Calculated properties

## IrSr₃ (#182)
r2SCAN results
density of states N(E) averaged over approximately EF ± 0.2 eV: 0.523 states/eV per atom

## ordered Zr₀.₅Ti₀.₅S₀.₅Se₁.₅ (#6), +1.5% uniaxial strain along [001], other dimensions held
rev-vdW-DF2 results
density of states N(E) averaged over approximately EF ± 0.2 eV: 0.169 states/eV per atom
energy relative to the unstrained structure: 1.597 meV atom⁻¹
uniaxial stress (+ tensile, − compressive): 1.644 GPa

## Hf₄Ir₃Mo (#139)
PBEsol results
density of states N(E) averaged over approximately EF ± 0.2 eV: 0.383 states/eV per atom
Voigt–Reuss–Hill shear modulus: 90.80 GPa
Hill-averaged Young's modulus: 239.0 GPa
elastic constant C11: 343.2 GPa
elastic constant C12: 164.7 GPa
elastic constant C13: 141.6 GPa

## NiTa₄ (#69)
LDA results
density of states N(E) averaged over approximately EF ± 0.2 eV: 1.132 states/eV per atom

## SeTeZr (#11), at 8 GPa
r²SCAN+D3(BJ) results
density of states N(E) averaged over approximately EF ± 0.2 eV: 0.218 states/eV per atom

## Cu3AsTe4 (I-42m), +1.5% shear strain between [110] and [001]
PBEsol results
density of states N(E) averaged over approximately EF ± 0.2 eV: 0.376 states/eV per atom
energy relative to the unstrained structure: 0.527 meV atom⁻¹
shear stress τ: 0.418 GPa

## AlNi₂PtSc₄ (#166), -0.5% biaxial strain in the (0001) plane
HSE06 results
density of states N(E) averaged over approximately EF ± 0.2 eV: 0.499 states/eV per atom
energy relative to the unstrained structure: 0.545 meV atom⁻¹
average in-plane stress (tensile positive): -0.984 GPa

## PdPt₂Ta (#59), -1.6% biaxial strain in the (001) plane
PBEsol results
density of states N(E) averaged over approximately EF ± 0.2 eV: 0.408 states/eV per atom
energy relative to the unstrained structure: 12.21 meV atom⁻¹
average in-plane stress (tensile positive): -8.183 GPa

## BN₂Sc (#51), on the lattice of AlBN2
r²SCAN+rVV10 results
density of states N(E) averaged over approximately EF ± 0.2 eV: 0.148 states/eV per atom

## B₂GeNb₄Se (#187), on the lattice of Nb4B2SnSe
PBEsol results
density of states N(E) averaged over approximately EF ± 0.2 eV: 0.405 states/eV per atom

## Au₂Pd (#12), -3.6% uniaxial strain along [010]
PBEsol results
density of states N(E) averaged over approximately EF ± 0.2 eV: 0.372 states/eV per atom
uniaxial stress (+ tensile, − compressive): -2.036 GPa

## BiF₆V (#148)
WC results
remark: doubtful: it relaxed to a cell whose proportions differ from the given one's by over 8%
density of states N(E) averaged over approximately EF ± 0.2 eV: 0.881 states/eV per atom
degree of spin polarisation around EF: 100 %
largest atomic spin magnetic moment: 1.807 Bohr magnetons

## Ni₄Si (#129)
GAM results
density of states N(E) averaged over approximately EF ± 0.2 eV: 1.114 states/eV per atom
degree of spin polarisation around EF: -55.55 %
largest atomic spin magnetic moment: 0.419 Bohr magnetons

## Nb2AlN (P63/mmc)
HSE06 results
density of states N(E) averaged over approximately EF ± 0.2 eV: 0.204 states/eV per atom

## Al₃PtW₂ (#166), on the lattice of Ta2PtAl3
HSE06 results
density of states N(E) averaged over approximately EF ± 0.2 eV: 0.357 states/eV per atom

## Ru2Mn (P-3m1)
TM results
remark: not the ground state
density of states N(E) averaged over approximately EF ± 0.2 eV: 1.095 states/eV per atom
average Fermi velocity: 3.575 10⁵ m/s
degree of spin polarisation around EF: -7.03 %
largest atomic spin magnetic moment: 2.789 Bohr magnetons

## TaWN2 (P-6m2), -3.6% biaxial strain in the (0001) plane
LDA (VWN) results
density of states N(E) averaged over approximately EF ± 0.2 eV: 0.363 states/eV per atom
average Fermi velocity: 6.338 10⁵ m/s

## ordered Cd₀.₈Hg₀.₂S (#166)
PBEsol results
density of states N(E) averaged over approximately EF ± 0.2 eV: 0.262 states/eV per atom

## CuPPt₅ (#123)
r2SCAN results
density of states N(E) averaged over approximately EF ± 0.2 eV: 0.734 states/eV per atom

## BiPbPd₆ (#123), on the lattice of TiPd6Bi
r2SCAN results
remark: doubtful: the k-mesh, or the interpolation on it, may be too coarse
density of states N(E) averaged over approximately EF ± 0.2 eV: 0.430 states/eV per atom

## Al₃Au₂ (#164)
WC results
density of states N(E) averaged over approximately EF ± 0.2 eV: 0.280 states/eV per atom

## Al₃Co₃Cu (#160), +3% uniaxial strain along [0001], other dimensions held
PBEsol results
remark: doubtful
density of states N(E) averaged over approximately EF ± 0.2 eV: 0.707 states/eV per atom
degree of spin polarisation around EF: -32.33 %
largest atomic spin magnetic moment: 1.730 Bohr magnetons
energy relative to the unstrained structure: 9.473 meV atom⁻¹
uniaxial stress (+ tensile, − compressive): 7.814 GPa

## Cu₅Nb₄V (#123)
r2SCAN results
density of states N(E) averaged over approximately EF ± 0.2 eV: 0.862 states/eV per atom

## Pt₅Ta (#123)
PBEsol results
density of states N(E) averaged over approximately EF ± 0.2 eV: 1.213 states/eV per atom